First-principles data

| Formula | Symmetry | System | Theory | Remark | Result |
|---|---|---|---|---|---|
| VW<sub>5</sub>Mo<sub>6</sub> | Immm | (001) slab, 6.6 Å film | HISS | - | DOS within ~0.2 eV of E<sub>F</sub> 0.625 states/eV per atom |
| CrZn<sub>6</sub> | I4/mmm | Ni atom occupying a Zn lattice site (site 1 of 2), 1 in 24 | r2SCAN+rVV10 | - | DOS within ~0.4 eV of E<sub>F</sub> 0.361 states/eV per atom; spin polarization around the Fermi energy 1.29 %; net spin magnetization integrated over the cell 0.919 μ_B; maximum site-projected spin moment 3.065 μ_B |
| ZrSnO<sub>4</sub> | I4<sub>1</sub>/a | - | mBEEF | doubtful: the cell and its end members may not have kept one structure | ΔE<sub>mix</sub> vs. P42/nmc ZrO<sub>2</sub> and P42/nmc SnO<sub>2</sub> -8.884 meV/atom |
| AgVF6 | C2/m | neutral H interstitial, 32-atom cell, from the pure elements | r²SCAN | doubtful: it includes the strain energy of another functional's geometry | E<sub>f</sub> -0.36 eV |